Simulation summary

compound, symmetry, case, functional, remark, result
CaZn3SSe3, P3m1, -, SCAN+rVV10, doubtful: the cell isn't fully relaxed, theoretical smallest valence-to-conduction band gap at the same k-point 1.893 eV
Pd3Hf, Pm-3m, -, PET-OMAD-S (machine-learned potential), -, Poisson's ratio (Voigt–Reuss–Hill average) 0.280; polycrystalline longitudinal sound velocity 4.718 km/s; polycrystalline shear wave velocity 2.609 km/s; Debye temperature (elastic) 347.4 K
Ti3VRu4 intermetallic, Im-3m, -, DFT (PBEsol), -, polycrystalline shear wave velocity 3.551 km/s; Debye temperature (elastic) 491.7 K
rubidium lutetium telluride RbLuTe2, R-3m, at the lattice parameters of CsLuTe2, DFT (r2SCAN), -, average nearest-neighbor distance ⟨dNN⟩ 3.256 Å; ⟨d⟩ from the Rb site to its 6 NNs 3.769 Å